DFT results

CdSi7P2 in I-4m2, temperature: 300
functional: r2SCAN+rVV10
highest principal lattice thermal conductivity (LTC) at 300 K from an r2SCAN phonon BTE calculation: 29.18 W/m·K
average LTC at 300 K excluding isotope scattering, from r2SCAN Boltzmann transport calculations: 23.53 W/m·K
four-phonon scattering rate of heat-carrying phonons normalized to their total rate at 300 K (Boltzmann equation, r2SCAN functional): 10.7 %
Λ at κ_cum/κ_L = 0.5 (r2SCAN phonon BTE, 300 K): 65.3 nm
aa component of the lattice thermal conductivity tensor at 300 K (BTE with r2SCAN force constants): 29.18 W/m·K
BTE-calculated b-direction phonon thermal conductivity κ_ph at 300 K in r2SCAN: 29.18 W/m·K

ScCo2In in Fm-3m, (210) surface
functional: r²SCAN
E_surf: 1.80 J m-2